First-principles data

wurtzite cadmium(II) telluride in P63mc, hexagonal, ε_biax = -2% in the (0001) plane | DFT (LDA) | mean electron mass 0.06 m_e; vs observed: unstrained CdTe (F-43m): electron mass = 0.11 m_e (298 K)
tetragonal Al2PAs in P-4m2, tetragonal | DFT-PBEsol | elastic constant C33 117.1 GPa | elastic constant C44 54.76 GPa | Poisson's ratio (Hill average) 0.274 | Vickers hardness (empirical estimate) 6.390 GPa | longitudinal speed of sound in a polycrystal 6.664 km/s | transverse speed of sound in a polycrystal 3.721 km/s
orthorhombic YCo2NiO6 in Cmcm, orthorhombic | DFT-r2SCAN | net moment 0.5 μB/atom
trigonal In3P2As in P3m1, trigonal | PBEsol+D3(BJ)-ATM | energy of formation -0.1 eV/atom